Simulation summary

BSb3N [P321, No. 150]
functional: r²SCAN
width of the hyperbolic range of photon energy: 0.00 eV
chroma C*: 8
lightness L*: 89
redness a*: 3
yellowness b*: -7
least plasma energy over polarisations: 0.41 eV

CdIn [I41md, No. 109]
functional: r²SCAN
width of the hyperbolic range of photon energy: 0.00 eV
chroma C*: 1
lightness L*: 94
redness a*: -1
yellowness b*: 0.0
least plasma energy over polarisations: 7.09 eV

Hg3In2 [I-43d, No. 220]
functional: r²SCAN
width of the hyperbolic range of photon energy: 0.00 eV
chroma C*: 1
lightness L*: 90
redness a*: -1
yellowness b*: 0.0
least plasma energy over polarisations: 3.92 eV

BaNbO3 [P23, No. 195]
functional: r²SCAN
width of the hyperbolic range of photon energy: 0.00 eV
chroma C*: 14
lightness L*: 45
redness a*: -1
yellowness b*: -14
least plasma energy over polarisations: 0.36 eV

Ca6LaPt3 [P63mc, No. 186]
functional: r²SCAN
width of the hyperbolic range of photon energy: 0.00 eV
chroma C*: 23
lightness L*: 84
redness a*: -8
yellowness b*: 21
least plasma energy over polarisations: 1.75 eV

Li8AlN [P3m1, No. 156]
functional: r²SCAN
width of the hyperbolic range of photon energy: 0.00 eV
chroma C*: 3
lightness L*: 97
redness a*: -2
yellowness b*: 3
least plasma energy over polarisations: 1.00 eV

LaNiO3 [R-3c]
functional: r²SCAN
width of the hyperbolic range of photon energy: 0.00 eV
chroma C*: 10
lightness L*: 57
redness a*: 0.00
yellowness b*: 10
least plasma energy over polarisations: 3.00 eV

Cu2HgSnSe2S2 [C2, No. 5]
functional: r²SCAN
width of the hyperbolic range of photon energy: 0.00 eV
chroma C*: 3
lightness L*: 59
redness a*: -1
yellowness b*: 3
share of sunlight that a flat surface absorbs: 69 %

SrCa2LaIr [P4/mmm, No. 123]
functional: r²SCAN
width of the hyperbolic range of photon energy: 0.00 eV
chroma C*: 7
lightness L*: 75
redness a*: 5
yellowness b*: -5
least plasma energy over polarisations: 2.91 eV

Pt12Ga3Sb [P4/mmm]
functional: r²SCAN
width of the hyperbolic range of photon energy: 0.00 eV
chroma C*: 0.0
lightness L*: 83
redness a*: 0.00
yellowness b*: 0.0
least plasma energy over polarisations: 1.44 eV

CaAl [Cmcm, No. 63]
functional: r²SCAN
width of the hyperbolic range of photon energy: 0.48 eV
chroma C*: 4
lightness L*: 82
redness a*: 0.00
yellowness b*: 4
least plasma energy over polarisations: 2.47 eV

Ge4Te5 [P-3m1, No. 164]
functional: r2SCAN+D4
width of the hyperbolic range of photon energy: 0.00 eV
chroma C*: 5
lightness L*: 82
redness a*: -1
yellowness b*: -5
least plasma energy over polarisations: 2.73 eV